{"compound": "hexagonal SrGaSn", "space_group": "#194", "system": "r2SCAN structure", "method": "PBEsol", "ballistic conductance per unit area across the (0001) plane [×10¹⁵ S/m²]": 0.158, "ballistic conductance per unit area across the (10-10) plane [×10¹⁵ S/m²]": 0.108, "ballistic conductance per unit area across the (11-20) plane [×10¹⁵ S/m²]": 0.108, "ballistic conductance per unit area across the (10-11) plane [×10¹⁵ S/m²]": 0.113}
{"compound": "gaseous RuCpCl(CO)2⁻", "system": "anion of: dicarbonylchloro(cyclopentadienyl)ruthenium", "method": "ωB97M-V//ωB97X-D3(BJ)", "ground-state spin multiplicity (2S + 1)": 2}
{"compound": "gaseous SiH3(OH)", "system": "name: silanol", "method": "B2GP-PLYP-D3(BJ)//ωB97X-D3(BJ)", "remark": "not checked against measurements", "vertical ionisation energy (VIE) [eV]": 11.65, "adiabatic ionization energy (AIE) [eV]": 10.83}
{"compound": "amorphous In-Zn oxide (In:Zn = 1:1)", "system": "In atom (bonded to 5 O; to 6 O without the defect; 2.51 Å from the defect) at an O vacancy (charge 0; the missing O was bonded to 3 In and 1 Zn; nearest metals Zn at 1.8 Å, In at 2.0 Å, In at 2.5 Å, In at 2.7 Å and Zn at 2.8 Å)", "method": "r2SCAN", "remark": "such values missed their lab check, which had only other elements; a learned potential made the glass; the sign means little, as η is near 1", "quadrupole coupling constant C_Q of ¹¹⁵In [MHz]": 159, "η (EFG)": 0.99}
{"compound": "amorphous In-Ga-O with In:Ga = 1:2", "system": "In atom (bonded to 5 O; to 6 O without the defect; 2.46 Å from the defect) at an O vacancy (charge +2; the missing O was bonded to 2 In and 2 Ga; nearest metals In at 2.1 Å, Ga at 2.4 Å, Ga at 2.5 Å, In at 2.5 Å and Ga at 3.6 Å)", "method": "r2SCAN", "remark": "such values missed their lab check, which had only other elements; a learned potential made the glass; the sign means little, as η is near 1", "quadrupole coupling constant C_Q of ¹¹⁵In [MHz]": 242, "η (EFG)": 0.94}
{"compound": "otherwise H-covered Si(001)-2×1", "system": "band of the Ge-C stretch of CH3 bonded to Ge (one mode per cell) at the reacting site after the step SiH3CH3(g) → SiH3* + CH3* (at neighbouring atoms of two dimers in one row (bare Ge and bare Ge)), 2.4 nm² cell", "method": "PBEsol", "remark": "not checked against measurements; the product may have lower forms; rough, from few k-points", "in-plane IR intensity per cell (x + y) [km/mol]": 3.7}
{"compound": "the Si vacancy on Si-terminated FeB-type HfSi(100)", "system": "ideal cut, lowest-energy termination", "method": "RPBE", "remark": "not checked against measurements; its lowest form is 2 × Si vacancy plus Si adatom; this ideal face wouldn't be stable in equilibrium", "effective formation energy with chemical potentials set by the stoichiometric bulk crystal at 300 °C [eV]": 0.08}
{"compound": "gas-phase reaction tmeda → 2 CH3N(CH2)CH3", "system": "tmeda: tetramethylethylenediamine", "method": "CCSD(T)//PBE0-D3(BJ)", "remark": "not checked against measurements", "molar reaction enthalpy at 298 K [kJ/mol]": 301.0}
{"compound": "gas-phase reaction AlCl2(NHEt) → AlCl2 + NHEt", "method": "a collision-limit estimate on ωB97M(2)//PBE0-D3(BJ)", "remark": "not checked against measurements", "upper limit of log10 k∞ (k∞ in s⁻¹) at 200 °C": -27.3, "upper limit of log10 k∞ (k∞ in s⁻¹) at 300 °C": -19.2, "upper limit of log10 k∞ (k∞ in s⁻¹) at 400 °C": -13.5}
{"compound": "monoclinic indium gallium zinc oxide", "space_group": "#10", "system": "V_In–V_O complex, Ga and Zn ordered in rows, charge 0, spin 1/2, on the In site with 6 O at a mean 2.19 Å and the O site with 3 In and 1 Zn at a mean 2.12 Å, about Cs symmetry, nucleus: Ga with 5 O at 1.87 to 2.16 Å, 3.71 Å from the atom with the most spin, mean of 2 alike", "method": "r2SCAN on HSE06 geometries", "e²qQ/h for ⁶⁹Ga [MHz]": 8.54, "local spin population from Voronoi analysis [electrons]": -0.001}
{"compound": "bare Ru(0001)", "system": "reaction Ru(tmm)(CO)3 → C7H5O3Ru* + H* (by C-H scission; Ru(tmm)(CO)3 = tricarbonyl(trimethylenemethane)ruthenium) at a full inhibitor layer of butanal (bound by butanal → C4H7O* + ½ H2; 3.8 per nm²), 1.57 nm² cell", "method": "r2SCAN+rVV10", "remark": "the inhibitors move aside, over an unknown barrier", "Bader net atomic charge of the reacting C at the saddle point [e]": -0.37, "Bader net atomic charge of the reacting H at the saddle point [e]": -0.03}
{"compound": "elementary step MoOCl4* + H* → MoOCl3* + HCl* on β-Mo2N(001) with mixed Mo/N termination", "method": "optB88-vdW//rev-vdW-DF2", "remark": "the same calculation in rev-vdW-DF2 missed its lab check; probably too high; only an estimate, as no saddle converged", "reaction barrier referenced to the separately adsorbed reactants [eV]": 1.15}